DFT results

With r²SCAN on HSE06 geometries, we obtain for a complex of a nitrogen vacancy and substitutional silicon on the boron site (VN–SiB) in h-boron nitride (at the measured lattice, charge -1, spin 1/2, about C2 symmetry, nucleus: B with 3 N at 1.40 to 1.44 Å, 4.13 Å from the atom with the most spin, mean of 2 alike) (remark: in a test radical the isotropic part was over 25% off the all-electron value) an isotropic hyperfine parameter a for ¹¹B of 4.05 MHz and a b(¹¹B) (A∥ = a + 2b) of 1.04 MHz.